{"compound": "MnNiS4", "system": "freestanding sheet", "method": "r2SCAN", "unit-cell edge length a [angstrom]": 3.335, "lattice constant b [angstrom]": 5.763, "thickness d from the bottommost to the topmost atom [angstrom]": 2.566}
{"compound": "CsAuF6", "space_group": "R-3m", "system": "(11-20) surface, 16.1 Å film", "method": "vdW-DF3-opt1", "remark": "doubtful: it includes the strain energy of another functional's geometry", "surface energy [J m-2]": 0.14}
{"compound": "1T-NbS2", "space_group": "P-3m1", "system": "Pt substituting for Nb, 1 in 9", "method": "MN12-L", "density of states within about 0.4 eV of the Fermi energy [states/eV per atom]": 0.469}
{"compound": "orthorhombic Ag2S3Sb (100) surface", "space_group": "Imm2", "system": "d_slab = 9.2 Å", "method": "HSE06", "ionisation energy [eV]": 6.18}
{"compound": "tetragonal Co2RuTa (100) surface", "space_group": "I4/mmm", "system": "d_slab = 3.7 Å", "method": "LDA", "remark": "doubtful", "E_vac − E_F [eV]": 4.16}
{"compound": "monoclinic C2IrTa4", "space_group": "P2_1/m", "system": "neutral Ta monovacancy (15-fold site), 28-atom host supercell", "method": "r2SCAN", "maximum host-atom displacement [angstrom]": 0.082}
{"compound": "rhombohedral As4B5Sb", "space_group": "R3m", "system": "neutral As monovacancy (site 2 of 4), 30-atom host supercell", "method": "LDA", "remark": "doubtful", "M_tot per cell [Bohr magnetons]": 0.128, "largest atomic spin magnetic moment [Bohr magnetons]": 0.021}
{"compound": "trigonal IrLaSb", "space_group": "P31m", "method": "r²SCAN+rVV10", "density of states within about 0.4 eV of the Fermi energy [states/eV per atom]": 0.518}
{"compound": "Ga3Ta5", "system": "(100)-oriented film, t ≈ 10 Å, outermost Ga atoms replaced with In", "method": "LDA", "E_vac − E_F [eV]": 4.30}
{"compound": "trigonal Ta2W", "space_group": "P-3m1", "method": "LDA", "density of states within about 0.2 eV of the Fermi energy [states/eV per atom]": 0.979, "average electron speed at the Fermi level [10⁵ m/s]": 4.696}
{"compound": "tetragonal Pd2Si2Zr", "space_group": "I4/mmm", "system": "neutral N interstitial defect, vs. pure elements, 25 atoms/cell", "method": "HSE06", "remark": "doubtful: it includes the strain energy of another functional's geometry", "defect formation energy [eV]": 0.61}
{"compound": "orthorhombic Cu2ScSi", "space_group": "Cmcm", "method": "PBEsol", "compression modulus [GPa]": 131}